Simulation summary

Calculations on diffusion of chlorine atoms along the Σ9 coincidence-site-lattice symmetric tilt boundary (114)[1-10] in fcc rhodium with r2SCAN (remark: this method missed its lab check; may depend on the cell's width) yield a Cl interstitial(cy) migration barrier along [22-1] of 2.41 eV.